Simulation summary

Q: What does r2SCAN meta-GGA give for Hf5ZrCO2 (Cm, #8)?
A: The volume is 16 Å³/atom.

Task: estimate the DFT (PBEsol) result for BeHg3TeS3 (Amm2).
Answer: volume 24 Å³/atom

Q: What does HSE06 hybrid DFT give for CsNa2TaSe2S2 (Fmm2, #42)?
A: The volume is 32 Å³/atom.

Q: What does DFT (PBEsol) give for ZrAu4 (I4/mmm, #139) (remark: doubtful: a reported test of magnetic order or of stability may not show what is said of it)?
A: The volume is 18 Å³/atom.

Task: estimate the r2SCAN meta-GGA result for LaRhPdGa2 (P4/nmm, #129).
Answer: volume 19 Å³/atom

Q: What does HSE06 hybrid DFT give for Al4ZrTi2O12 (R-3, #148)?
A: The volume is 10 Å³/atom.

Q: What does GAM give for CuAl2-type CuIn2 (I4/mcm)?
A: The volume is 21 Å³/atom.

Task: estimate the rev-vdW-DF2 result for In2Al3GaSe6 (Cm, #8).
Answer: volume 27 Å³/atom